Computed values

r2SCAN+U gives Ni2GaO2(BO3) ludwigite a largest atom-resolved magnetic moment of 1.70 μ_B, a volume magnetization μ_0M of 0.00 T and an energy by which FM order is favored over the best competing order of -5 meV per magnetic atom.
r²SCAN gives Mn2Al2B [Cmcm] a net magnetization of 0.00 μ_B/atom.